First-principles data

formula, symmetry, method, ⟨d⟩ from the Eu site to its 9 NNs [Å]
EuS₂, "P2₁/c, monoclinic", PBEsol, 2.919